DFT results

formula, system, theory, remark, result
hydroxylated anatase TiO₂(001) slab with 4.7 terminally bound OH per nm² of surface, "surface Ti atom (bonded to 4 O, and to O of the adsorbate; 1.5 Å below the adsorbate-free surface's top heavy atom) beside the adsorbed product of the step OH* + CF3COOH → O2CCF3* + H2O, surface concentration Γ = 0.78 nm⁻²", PBEsol ΔSCF on r2SCAN+rVV10 geometries, "its lab check passed, but had no case like this; the real surface's full reconstruction is left out; the product may have lower forms; less sure for a transition metal in a compound", core-level Ti 2p3/2 binding-energy shift (relative to the substrate's own line) -0.05 eV
bare TiN(100) surface, "surface Ti atom (bonded to 5 N, and to O of the adsorbate; 0.1 Å above the adsorbate-free surface's top heavy atom; one of 2 alike) beside intact adsorbed MoO2Cl2, surface concentration Γ = 0.86 nm⁻²", PBEsol ΔSCF on r2SCAN+rVV10 geometries, "its lab check passed, but had no case like this", core-level Ti 2p3/2 binding-energy shift (relative to the substrate's own line) 0.36 eV
clean C54 TiSi₂(001) surface, "surface Ti atom (bonded to 7 Si, and to F of the adsorbate; 0.2 Å above the adsorbate-free surface's top heavy atom; one of 2 alike) beside reacted XeF2 (split into Xe (on Ti) and 2 × F (on Ti)), surface concentration Γ = 0.64 nm⁻²", PBEsol ΔSCF on r2SCAN+rVV10 geometries, "its lab check passed, but had no case like this; the thin slab distorts; the surface is metastable, as it has a lower form; other products may be lower", core-level Ti 2p3/2 binding-energy shift (relative to the substrate's own line) 1.06 eV
gaseous bis(cyclopentadienyl)dimethyltitanium (TiCp2Me2), "Ti atom (bonded to 12 C), free molecule", HSE06 ΔSCF on r2SCAN+rVV10 geometries, less sure for a transition metal in a compound, core-level Ti 2p3/2 binding-energy shift (relative to Ti bonded to 4 Cl in gaseous TiCl4) -4.25 eV